{"formula": "diffusion of the interstitial H along the Σ3 (112)[1-10] symmetric tilt grain boundary in CsCl-type NiAl", "xc": "RPBE", "remark": "not checked against measurements", "segregation energy referenced to the identical defect in bulk NiAl (negative values favor segregation) [eV]": -0.33}
{"formula": "diffusion of the Al self-interstitial along the metastable form of the coincidence interface of NiAl(110) with N-terminated wurtzite AlN(000-1)", "case": "matched at 8:11 surface cells, rotated by 12.4°, AlN strained by 3.7% and -2.7%", "xc": "PBEsol", "remark": "the same calculation in r2SCAN missed its lab check; an idealized interface; the defect's lowest form includes an antisite, and might come apart; the clean interface may be only metastable", "segregation energy referenced to the identical defect in bulk NiAl (negative values favor segregation) [eV]": -5.61}